Computed values

HSE06 hybrid DFT predicts that H interstitial near the Ge(001) interface with GeO2 (interface 1, 6.3 Å deep in Ge, 2 bonded Ge neighbours when charged +1, 1 when charged -1) (remark: one site in one model; a metastable level; its depth differs with its charge; this method missed its lab check; includes rebonding) has a vertical transition level relative to the Ge valence band maximum, q = 0 → -1 of 0.33 eV, a Franck-Condon relaxation energy in charge state -1 after the vertical transition from 0 of 0.19 eV and a configuration coordinate displacement ΔQ for the 0/-1 transition of 8.3 amu^½ Å. HSE06 hybrid DFT gives an unsaturated bond on a Ge atom bonded to three other Ge atoms, close to the interface of Al2O3 on Ge(001) (0.5 Å deep in Ge, interface 2, bottom Ge(001)/Al2O3 interface) (remark: one site in one model; this method failed its lab check on Si and SiC) a vertical transition level relative to the Ge valence band maximum, q = 0 → -1 of 0.45 eV, a Franck-Condon relaxation energy in charge state -1 after the vertical transition from 0 of 0.38 eV and a configuration coordinate displacement ΔQ for the 0/-1 transition of 4.6 amu^½ Å.